Calculated properties

Calculations on a boron interstitial in monoclinic HfO2 (space group P2_1/c, monoclinic) (charge 0, spin 1/2, about C1 symmetry, nucleus: Hf with 7 O at 2.06 to 2.36 Å and 1 B at 2.39 Å, 2.39 Å from the atom with the most spin) with r2SCAN on HSE06 geometries (remark: this charge is never the stable one) yield a N↑ − N↓ in the atom's Voronoi cell of -0.018 electrons.
With DD-PBE0 on HSE06 geometries, we obtain for a complex of substitutional antimony and substitutional carbon in c-Si (charge 0, spin 1/2, about C3v symmetry, nucleus: Si with 4 Si at 2.34 to 2.36 Å, 6.38 Å from the atom with the most spin, mean of 3 alike) a N↑ − N↓ in the atom's Voronoi cell of 0.017 electrons.
Calculations on a vacancy on the silicon sublattice in 3C-SiC (3C polytype, charge +1, spin 1/2, about C2v symmetry, nucleus: Si with 4 C at 1.85 to 1.90 Å, 1.85 Å from the atom with the most spin, mean of 6 alike) with HSE06 hybrid DFT (remark: a lower, rearranged state exists; the state is in doubt; may be spin-contaminated) yield a N↑ − N↓ in the atom's Voronoi cell of 0.009 electrons, a net s-electron spin within the atom's projector augmented-wave sphere of -0.003 electrons, a p-projected spin magnetization within the atom's PAW sphere of -0.007 electrons and a d contribution to the site's PAW-sphere spin magnetisation of 0.010 electrons.
With HSE06 hybrid DFT, we obtain for an iron interstitial in beta-Si3N4 (charge +2, spin 2, about Ci symmetry, nucleus: Si with 4 N at 1.72 to 1.78 Å, 3.47 Å from the atom with the most spin, mean of 2 alike, the highest in isotropic coupling's size of 3 such) a N↑ − N↓ in the atom's Voronoi cell of 0.001 electrons and a d contribution to the site's PAW-sphere spin magnetisation of 0.001 electrons.